First-principles data

PET-OMat-S (machine-learned potential) run on Zr4CoNi (space group No. 97) finished: max. Γ phonon freq. (computed cell) = 201.9 cm^-1, enthalpy of mixing ΔH_mix from the I4/mcm end members Zr2Co and Zr2Ni = 4.197 meV atom⁻¹
BEEF-vdW run on LiNbO3-type ZnGeO3 (space group No. 161) finished: max. Γ phonon freq. (computed cell) = 674.6 cm^-1
DFT (PBEsol) run on BaGa2Te4 (space group P4/nbm) finished: max. Γ phonon freq. (computed cell) = 233.8 cm^-1, polycrystalline shear modulus in the Voigt-Reuss-Hill approximation = 13.59 GPa, isotropic Young's modulus in the Voigt–Reuss–Hill (VRH) scheme = 34.39 GPa, elastic tensor component C11 = 38.72 GPa, elastic tensor component C12 = 15.41 GPa, elastic tensor component C13 = 14.18 GPa
HSE06 hybrid DFT run on MgAlGaSnAs4 (space group No. 82) finished: max. Γ phonon freq. (computed cell) = 337.6 cm^-1, enthalpy of mixing ΔH_mix from the I-42m end members MgGa2SnAs4 and MgAl2SnAs4 = 1.051 meV atom⁻¹
DFT-LDA run on MgCd3Se4 (space group P-43m) finished: max. Γ phonon freq. (computed cell) = 282.9 cm^-1
PET-OMat-S (machine-learned potential) run on Co2NiAl (space group No. 123) finished: max. Γ phonon freq. (computed cell) = 354.5 cm^-1
PET-OMat-S (machine-learned potential) run on Fe2CoB2 (space group P2/m) finished: max. Γ phonon freq. (computed cell) = 797.9 cm^-1
DFT (PBEsol) run on antiperovskite Ca3PbO (space group Pm-3m) finished: max. Γ phonon freq. (computed cell) = 335.8 cm^-1